[AM05] Ba₃SrTa₂O₉ (No. 164), -1.6% biaxial strain in the (11-20) plane: calculated minimum direct energy gap = 3.469 eV
[PBE0@PBE] ordered GaTe₀.₂₅Se₀.₇₅ (No. 156): calculated minimum direct energy gap = 1.863 eV
[mBJ] AlSbO₄ (No. 152), at 6 GPa: calculated minimum direct energy gap = 4.539 eV
[DFT (PBEsol)] ordered Cd₀.₅Zn₀.₅Te (No. 8), -3% biaxial strain in the (001) plane: calculated minimum direct energy gap = 0.837 eV